Computed values

At the LAK on r2SCAN geometries level, a Ga atom (bonded to 5 O; to 4 O without the defect; 3.61 Å from the defect) at interstitial H (charge -1; as H on metal; nearest metals In at 1.8 Å, In at 2.0 Å, Ga at 2.7 Å, Ga at 2.9 Å and Ga at 3.0 Å) in amorphous indium-gallium oxide (1:2 In:Ga) (remark: such values missed their lab check; a learned potential made the glass; usually not the lowest form at this charge) shows a ⁷¹Ga quadrupolar coupling constant C_Q of -9.7 MHz.